First-principles data

| compound | space group | functional | theoretical bandgap energy [eV] |
|---|---|---|---|
| KTi2Br6 | C2/m | r2SCAN+U+rVV10 | 0.40 |
| trigonal V$_{4}$Mo$_{2}$Cr$_{3}$ | P$\bar{3}$m1 | r²SCAN | 0.00 |
| tetragonal KLiTe | P4/nmm | GW (G₀W₀@r2SCAN) | 4.30 |
| tetragonal ScPd$_{6}$Bi | P4/mmm | HSE06 | 0.00 |